Calculated properties

With HSE06 on r2SCAN geometries, we obtain for a Ga atom (bonded to 4 O; 3.03 Å from the defect) at interstitial H (charge +1; as a hydroxyl; nearest metals Ga at 2.3 Å, In at 2.5 Å, Ga at 2.5 Å, Zn at 2.6 Å and Ga at 2.7 Å) in amorphous InGaZnO4 (cooled at 270 K/ps) (remark: such values missed their lab check; a learned potential made the glass) a C_Q(⁷¹Ga) of -26.2 MHz.